DFT results

Crystal	Symmetry	System	Method	Remark	ε(+1/−1) − Ev [eV]	Ec − ε(+1/−1) [eV]
LiVO₅Te	P2₁2₁2₁, #19	Te on the vanadium site (Te_V)	DFT-HSE06	-	2.17	1.85
Cd4SeS3	Pmn21	F on Se's site	DD-RSH-CAM	further charges may be stable	2.53	0.08